| formula | symmetry | case | theory | remark | result |
|---|---|---|---|---|---|
| tetragonal (P42/nmc) ZrO2 with Gd on 3.12% of the cation sites and Nb on 3.12% of the cation sites | - | stress-free, one quasi-random Zr30GdNbO64 cell | hybrid DFT (HSE06) | not checked against measurements; 4f levels left out | calculated bandgap (counting any defect levels) 5.12 eV |
| substitutional Cr on the Zr site in freestanding 1T-ZrS<sub>2</sub> monolayer | - | - | hybrid DFT (HSE06) | such sites, shapes and spins missed their lab check | total spin magnetization for charge state +2 2 Bohr magnetons; shortest Cr–S interatomic distance at charge +2 2.21 Å; Bader charge of the Cr atom in charge state +2 1.44 e; total spin magnetization for charge state +1 3 Bohr magnetons; shortest Cr–S interatomic distance at charge +1 2.34 Å; Bader charge of the Cr atom in charge state +1 1.40 e |
| GaN(10-10) with 1 ML of NH<sub>2</sub> on Ga and 1 ML of H on N (1 ML = one per top-layer atom of that element) | - | surface Ga atom (bonded to 4 N; 2.7 Å below the surface's top heavy atom; one of 6 alike) | PBEsol ΔSCF on r2SCAN+rVV10 geometries | its lab check passed, but had no case like this; its calibration, in a metal, may not carry over | vacuum-referenced Ga 2p3/2 core-level binding energy calibrated against one experimental peak 1121.04 eV |
| pristine (111) facet of bixbyite-phase In<sub>2</sub>O<sub>3</sub> | - | etch step CH3Cl(g) → CH3 (on 1 O) + Cl (on 2 In) (CH3Cl breaking its C-Cl bond), lateral cell size: 1.78 nm² | transition-state theory on rev-vdW-DF2//r2SCAN+rVV10 | not checked against measurements | log₁₀ of the barrier-crossing rate (s⁻¹ per free site) from the gas phase at 250 °C and 1 Torr -6.1; log₁₀ of the barrier-crossing rate (s⁻¹ per free site) from the gas phase at 600 °C and 1 Torr -2.6; log10(k/s⁻¹) for barrier crossing from the adsorbed state at 25 °C -12.8; log10(k/s⁻¹) for barrier crossing from the adsorbed state at 250 °C -2.0; log10(k/s⁻¹) for barrier crossing from the adsorbed state at 600 °C 3.8 |
| an adlayer of (CH3)3CN on Si-terminated tetragonal WSi2(112) | - | 1.24 nm² cell | rev-vdW-DF2 | not checked against measurements | mean energy of formation per adspecies at a surface density of 0.8 nm⁻², relative to CH<sub>4</sub>(g), NH<sub>3</sub>(g) and H<sub>2</sub>(g) 1.74 eV; mean energy of formation per adspecies at a surface density of 1.6 nm⁻², relative to CH<sub>4</sub>(g), NH<sub>3</sub>(g) and H<sub>2</sub>(g) 1.77 eV; mean energy of formation per adspecies at a surface density of 2.4 nm⁻², relative to CH<sub>4</sub>(g), NH<sub>3</sub>(g) and H<sub>2</sub>(g) 1.97 eV; mean energy of formation per adspecies at a surface density of 3.2 nm⁻², relative to CH<sub>4</sub>(g), NH<sub>3</sub>(g) and H<sub>2</sub>(g) 2.07 eV; mean energy of formation per adspecies at a surface density of 4.0 nm⁻², relative to CH<sub>4</sub>(g), NH<sub>3</sub>(g) and H<sub>2</sub>(g) 2.48 eV |
| a-HfO<sub>2</sub> (6.7 OH/nm²) | - | reaction Hf(NEtMe)4 → HfC12H32N4(H)* (in which the surface's O-H bond parts, with what it took from the surface in brackets; Hf(NEtMe)4 = tetrakis(ethylmethylamido)hafnium) at a full inhibitor layer of butylphosphonic acid (bound by BuPO3H2 + OH* → PC4H10O3* + H2O; 3.3 per nm²), in-plane cell area 1.19 nm², pressure of the gas 10 Pa | transition-state theory on r2SCAN+rVV10 | not checked against measurements; an unconfirmed saddle; one patch of a glass that a learned potential made; with estimated vibrations | log10 of the forward prefactor in s⁻¹ at 250 °C, with the adsorbed state as the initial state 9.4; log10 of the forward rate constant from the adsorbed state (s⁻¹) at 250 °C -5.0 |
| Ru(CH<sub>2</sub>CHCH<sub>2</sub>)<sub>2</sub>* → Ru(CH<sub>2</sub>CHCH<sub>2</sub>)* + CH<sub>2</sub>CHCH<sub>2</sub>* on Ru(0001) | - | - | harmonic transition-state theory on RPBE//rev-vdW-DF2 | the barrier may be far too high, as the path may not begin at the reactant's lowest pose | 200 °C forward rate constant, log10(k/s⁻¹) 9.5; 300 °C forward rate constant, log10(k/s⁻¹) 10.2; 400 °C forward rate constant, log10(k/s⁻¹) 10.6; log₁₀(k_−1/s⁻¹), reverse step, per site with θ = 1 for each reacting adsorbate, T = 300 °C 4.5 |
| Si | - | vacancy neighboring a substitutional In atom, net spin moment: 2 μB for charge -1, 1 μB for charge -2 | DD-r2SCAN | it has rearranged away from the named sites; the spin is unsure | transition level ε(2-/-) measured from the VBM 1.12 eV; transition level ε(2-/-) measured down from the CBM 0.03 eV |
| polar Pca2₁ ZrO<sub>2</sub> containing Ca on 3.12% of cation sites together with compensating O-site vacancies on 1.56% of O sites | - | (111)-oriented film at +1% biaxial strain, single Zr<sub>31</sub>CaO<sub>63</sub> special quasirandom structure, lowest unconstrained polarization-switching path found for 32 formula units | r2SCAN+rVV10 | - | volume per cation site at the transition state 34.21 Å³; calculated bandgap (at the transition state) 4.29 eV |
| 4H-SiC | P63mc | Au on Si's site, 4H polytype, hexagonal (h) Si site, neutral, 3 unpaired electrons, 1e20 defects/cm³, 300 K, relaxation-time approximation | PBEsol (partly with r2SCAN force constants) + T-matrix and Boltzmann transport | the same calculation in r2SCAN missed its lab check; leaves out scattering by the defect's spin or reorientation; from a small supercell, whose images affect the defect strongly | 50% accumulation frequency of the lattice thermal conductivity 5.9 THz; phonon mean free path ℓ at which the normalised accumulated κ is 50% 110 nm |
| Ru atom inserted into amorphous GeSe<sub>2</sub> | - | q = -1 e, Fermi level in mid-gap, arithmetic mean over the global-minimum sites of the cells | HSE06 on r2SCAN geometries | not checked against measurements; a learned potential made the glass; the guest binds to a flaw of the glass in some cells; an electronic state is unsure | dissolution energy with respect to a free Ru atom -5.52 eV |
| Co(0001) (clean surface) | - | surface Co atom (bonded to 9 Co, and to Mo of the adsorbate; 0.1 Å below the adsorbate-free surface's top heavy atom) beside reacted MoOCl4 (split into Cl2MoO (on Co) and 2 × Cl (on Co)), areal coverage of 1.19 per square nanometer | PBEsol ΔSCF on r2SCAN+rVV10 geometries | its lab check passed, but had no case like this; its calibration, in a metal, may not carry over; other products may be lower; about the mean of a spin-split line | Co 2p3/2 binding energy (referenced to the Fermi level, calibrated to one measured line) 778.66 eV |